Within ωB97M-V//ωB97X-D3(BJ), gaseous Nb(NtBu)(NEt2) (name: (tert-butylimido)(diethylamido)niobium) (remark: a ground state's spin is unsure) is found to have a 2S+1 (ground state) of 3. Within LAK on r2SCAN geometries, an O vacancy (charge +1; the missing O was bonded to 1 In and 2 Ga; nearest metals Ga at 1.7 Å, Ga at 1.7 Å, In at 2.6 Å, In at 3.6 Å and In at 3.9 Å) in amorphous In-Ga oxide (In:Ga = 1:1) (remark: not checked against measurements; a learned potential made the glass; this form is never the stable one in HSE06) is found to have a standard deviation of the full EPR spectrum due to In, Ga and H hyperfine splittings of 61.5 mT, a residual In, Ga and H hyperfine-induced ESR width without the dominant nucleus (SD of the full spectrum about its centre) of 27.7 mT and a spin-density participation ratio normalised to a cell of about 180 atoms of 0.043. the second transition state in the aqueous oxidation of the Si-Si bond of SiH(OH)-Si on an edge of a ten-atom cage cut from silicon and capped with H, as on a (100) face (a cluster model of silicon) by peracetic acid (3 further explicit waters, etchant at 1 mol/L, multistep oxidation; at this point: 2 Si-O bonds form, Si-Si breaks and O-O breaks) was studied in B3LYP-D4/C-PCM, where its internuclear distance of the scissile Si–Si bond to the leaving group equals 2.452 Å, its imaginary-mode frequency ν_i (magnitude) equals 478 cm^-1, its length of the partially formed Si-O bond equals 2.870 Å and its angle between the incoming and leaving groups at the reaction center equals 100 °. Within rev-vdW-DF2, *WOCl3 → *WOCl2 + *Cl over W(110) (remark: this method missed its lab check; further bonds break past the saddle) is found to have an activation energy (E_a) relative to the adsorbed reactant state of 0.21 eV. Within HSE06//r2SCAN+rVV10, initially bare amorphous HfO2, after adsorbing 10.0 HF per nm² (1.20 nm² cell) (remark: a rebuilt layer, which a real surface needn't reach; one patch of a glass that a learned potential made) is found to have a shift of the vacuum level from the unmodified surface, relative to the potential deep in the slab of 0.12 eV. Within DFT-r2SCAN, an O atom (bonded to 2 In and 1 Ga; 3.17 Å from the defect) at an O vacancy holding one H (charge -1; as H on metal; the missing O was bonded to 2 In and 1 Ga; nearest metals In at 1.8 Å, Ga at 2.1 Å, In at 2.4 Å, In at 3.5 Å and Ga at 3.5 Å) in melt-quenched amorphous InGaZnO4 (quench rate 270 K/ps) (remark: not checked against measurements; a learned potential made the glass; it may ionize in a larger cell; metals trap two of the electrons, and in HSE06 such forms are almost never as stable as charge +1; without the cell's charged background, about 0.2 eV higher per unit of positive charge; with the core hole its sign may differ) is found to have an O 1s binding energy shift in the initial-state approximation, relative to the O mean in the pristine film of -0.02 eV and a change in the atom's initial-state O 1s binding energy on introducing the defect of 0.05 eV. Within DFT-r2SCAN, an O atom (bonded to 2 In and 2 Zn; 3.83 Å from the defect) at interstitial H (charge +1; as a hydroxyl; nearest metals In at 2.6 Å, Zn at 2.6 Å, In at 2.7 Å, In at 2.9 Å and In at 3.0 Å) in amorphous In-Zn-O with In:Zn = 1:1 (remark: such values missed their lab check; a learned potential made the glass; includes a lasting rearrangement of the glass) is found to have a ¹⁷O NMR quadrupolar coupling parameter C_Q of -2.55 MHz and an asymmetry η_Q of the quadrupole coupling tensor of 0.64. Within r2SCAN+rVV10, rock salt Al0.75Sc0.25N with Ga on 16.7% of the cation sites (stress-free, one quasi-random Al28Sc12Ga8N48 cell) is found to have an average Bader charge per Al atom of 2.53 e, an average Bader charge per Sc atom of 1.90 e, an average Bader charge per Ga atom of 1.73 e and an average Bader charge per N atom of -2.24 e.